DFT results

| formula | space group | functional | mean distance d_avg of the 3 nearest atoms from the Ge site [Å] |
|---|---|---|---|
| GdGeO | C2/m, No. 12 | GGA-PBEsol | 2.483 |